Formula, Space group, System, Method, Remark, Formation energy [eV atom⁻¹], experimental value
LaAgIn₃, "I4mm, No. 107", -, vdW-DF3-opt1, -, -0.38, -
YbPt₂As₂, "Fmmm, No. 69", -, PET-OMat-S (machine-learned potential), -, -0.67, -
Sc₆In₂CN, "P4/mmm, No. 123", 1 + 1 superlattice, GGA-PBEsol, -, -0.99, -
HgGeSe, "Pmmn, No. 59", -, GGA-PBEsol, -, -0.11, -
tetragonal YNbO4, I41/a, -, GGA-PBEsol, -, -3.30, -
AuInGeSe₂S₂, "C2, No. 5", 3 + 3 superlattice, r²SCAN, doubtful: it includes the strain energy of another functional's geometry, -0.38, -
TlInSn₂Bi₂, "Pm, No. 6", 1 + 1 superlattice, LDA, -, 0.05, -
L12 ZrIr₃, -, -, RPA@r2SCAN, -, -0.79, -
ordered TaAs₀.₅P₀.₅, "Imm2, No. 44", 1 + 1 superlattice, RPA@r2SCAN, -, -0.82, -
IrPtAl2, Fm-3m, 1 + 1 superlattice, SCAN, -, -1.10, -
Hf₃Zr₃CN, "P3, No. 143", 1 + 1 superlattice, PET-OMAD-S (machine-learned potential), -, -0.77, -
Sc₄Mn₂Fe₂Si₃Ge, "Pm, No. 6", 4 + 4 superlattice, HSE06, doubtful: it includes the strain energy of another functional's geometry, -0.61, -
Lu₆InPbC₂, "P4/mmm, No. 123", 2 + 2 superlattice, GGA-PBEsol, -, -0.61, -
CdSiN₂, "I4̄2d, No. 122", -, PET-OMAD-S (machine-learned potential), -, -0.69, -
BaCoRhP₂, "I4̄m2, No. 119", -, OFR2, doubtful: it includes the strain energy of another functional's geometry, -0.93, -
BaSr₂TeSeS, "P1, No. 1", 2 + 2 superlattice, HSE06, -, -2.15, -
VRu₃, "Pm3̄m, No. 221", -, r2SCAN+SOC, doubtful: it includes the strain energy of another functional's geometry, -0.09, -
CaCu₂O₃, "Pmmn, No. 59", -, LAK, doubtful: it includes the strain energy of another functional's geometry, -1.66, -
Ta₃Al, "Cmcm, No. 63", -, GGA-PBEsol, -, -0.14, "Ta3Al (phase not stated): formation enthalpy -37.2 kJ/mol (298 K, Knudsen effusion mass spectrometry)"
Li₄SiGeTe₆, "Pmm2, No. 25", 1 + 1 superlattice, PET-OMAD-S+D3(BJ) (machine-learned potential), -, -0.43, -
Sr₂MgZnP₂F₂, "P4̄m2, No. 115", 1 + 1 superlattice, r²SCAN, -, -2.22, -
BSiGeAs, "I2₁2₁2₁, No. 24", 1 + 1 superlattice, MS2, doubtful: it includes the strain energy of another functional's geometry, -0.01, -
Hf₃Nb₃Sn₂, "R3̄, No. 148", 2 + 2 superlattice, r2SCAN+D3(BJ)-ATM, -, -0.26, -
CaCuSb, "F4̄3m, No. 216", -, r²SCAN, -, -0.71, -
Ti4AlGaO2, P-6m2, 1 + 1 superlattice, r²SCAN, -, -1.61, -
TiP-type molybdenum monocarbide, -, -, LDA, doubtful: it includes the strain energy of another functional's geometry, -0.13, MoC (phase not stated): formation enthalpy -8.368 kJ/mol (298 K)
Sr₃Ca₃Sn₂O, "P3̄m1, No. 164", 2 + 2 superlattice, MACE-MPA-0 (machine-learned potential), -, -1.03, -
Nb2Te2S, C2/m, -, WC, doubtful: it includes the strain energy of another functional's geometry, -0.73, -
ordered Zn₀.₅Cd₀.₅As₂, "F222, No. 22", 1 + 1 superlattice, optB88-vdW, -, -0.06, -
KRbGd₂Se₂S₂, "P2/m, No. 10", 1 + 1 superlattice, GGA-PBEsol, -, -1.82, -
scandium mononitride, "P4₂/mnm, No. 136", -, PET-OMat-S (machine-learned potential), -, -1.72, ScN (Fm-3m): formation enthalpy -75 kcal/mol (298 K)
LiNbO3-type zinc metastannate, -, -, SevenNet-0+D3(BJ) (machine-learned potential), -, -1.65, -